{"formula": "Au5 Co1", "sg": "P4/mmm", "case": "(110) surface plane, film 8.1 angstroms in thickness", "xc": "HSE", "calculated bandgap energy [eV]": 0.00}
{"formula": "YAu2Al4Si", "sg": "P4/nmm", "case": "Pt substituting for Au (5-fold site), 1 in 8", "xc": "HSE12", "density of states N(E) averaged over approximately EF ± 0.4 eV [states/eV per atom]": 0.191}
{"formula": "Mn2Ge", "sg": "P63/mmc", "case": "(10-10) surface, 14.2 Å film", "xc": "r²SCAN", "net magnetization [μB/atom]": 2.07}
{"formula": "F2 Mn1 O8 P2 V1", "sg": "P-1", "xc": "r2SCAN+rVV10", "largest on-site spin moment [Bohr magnetons]": 3.409}